Simulation summary

When C40 VSi2 [P6222] is calculated with DFT-PBEsol, the E_f is -0.59 eV atom⁻¹. Measurements on it find a formation enthalpy of -30 kcal/mol (298 K).

When Rb2Ag2HfS4 [C222] is calculated with hybrid DFT (HSE06), the E_f is -1.16 eV atom⁻¹.

We ran DFT (r2SCAN) on Ga₂Al₂Bi₃Sb [C2] and found that its E_f is -0.07 eV atom⁻¹.

We ran DFT (LDA) on Mg4Zn3In [P4/mmm] (remark: doubtful: it includes the strain energy of another functional's geometry) and found that its E_f is -0.06 eV atom⁻¹.

When KNa2Ag3SbP [R3m] is calculated with BEEF-vdW, the E_f is -0.30 eV atom⁻¹.

We ran DFT (LDA) on Sr2AgO4 [I4/mmm] and found that its E_f is -2.12 eV atom⁻¹.

We ran DFT (r2SCAN) on YScAl₂N₄ [R3m] and found that its E_f is -1.60 eV atom⁻¹.

We ran SCAN on ScTi₂Ga₄ [I4/mmm] (remark: doubtful: it includes the strain energy of another functional's geometry) and found that its E_f is -0.63 eV atom⁻¹.

When In₄Au₄BiSb₃ [P-43m] is calculated with revTPSS (remark: doubtful: it includes the strain energy of another functional's geometry), the E_f is -0.02 eV atom⁻¹.

When AgPbP [R3m] is calculated with PET-OMat-S+D3(BJ) (machine-learned potential), the E_f is 0.36 eV atom⁻¹.

When Ga5P3As2 [Imm2] is calculated with DFT (r2SCAN), the E_f is -0.49 eV atom⁻¹.

We ran r2SCAN+rVV10 on Hf₂Nb₂CN₃ [P-3m1] and found that its E_f is -1.44 eV atom⁻¹.

We ran DFT-PBEsol on ordered Ba₂Sb₀.₇₅P₀.₂₅ [Amm2] and found that its E_f is -0.87 eV atom⁻¹.

We ran DFT-PBEsol on Na₂Au₂SnPbO₄ [C2] and found that its E_f is -0.93 eV atom⁻¹.

When TiAu4 [I4/m] is calculated with r2SCAN+rVV10, the E_f is -0.31 eV atom⁻¹.

We ran PET-MAD-S 1.6 (machine-learned potential) on ordered Cs₂Si₀.₅Ge₀.₅S₃ [Cm] and found that its E_f is -1.27 eV atom⁻¹.

We ran DFT-PBEsol on Sc₂Zr₂FeRuCo₂ [I4mm] and found that its E_f is -0.39 eV atom⁻¹.

We ran DFT-PBEsol on BaLa2TiO6 [R3] and found that its E_f is -3.19 eV atom⁻¹.

When YAg₂GaS₄ [I-4] is calculated with r2SCAN+D3(BJ)-ATM, the E_f is -1.05 eV atom⁻¹.

We ran DFT (LDA) on HfTiCu [P4/mmm] and found that its E_f is -0.12 eV atom⁻¹.

We ran DFT (r2SCAN) on Mg₂YAu₂ [I4/mmm] and found that its E_f is -0.67 eV atom⁻¹.

We ran hybrid DFT (HSE06) on wolframite InTaO4 [P2/c] and found that its E_f is -2.45 eV atom⁻¹.

When ordered Hf₀.₅Zr₀.₅Cu [P4mm] is calculated with r2SCAN+SOC, the E_f is -0.14 eV atom⁻¹.

We ran DFT-PBEsol on Ta₂NbWC₃ [R3m] and found that its E_f is -0.48 eV atom⁻¹.